DFT results

When an O atom (neighbours Ga at 1.82 Å (which has 4 O), Zn at 1.91 Å (4 O), In at 2.27 Å (6 O); 1.47 Å from the defect) at an O vacancy (charge +2; the missing O was bonded to 1 In and 2 Ga; nearest metals Ga at 1.9 Å, Ga at 2.2 Å, In at 2.3 Å, Zn at 2.8 Å and Zn at 2.9 Å) in a-InGaZnO4 (1 eV broadening, energy scale calibrated to ZnO's measured peak) is calculated with LAK with a full core hole on r2SCAN geometries (remark: such values missed their lab check; a learned potential made the glass), the onset of the O K-edge absorption (where the cross-section reaches 0.25 Mb) is 531.73 eV, the centroid of the O K-edge absorption (over 528 to 548 eV) is 538.33 eV, the peak energy of the O K-edge absorption (1st of 3 peaks) is 534.1 eV, the peak energy of the O K-edge absorption (2nd of 3 peaks) is 537.2 eV and the peak energy of the O K-edge absorption (3rd of 3 peaks) is 540.5 eV.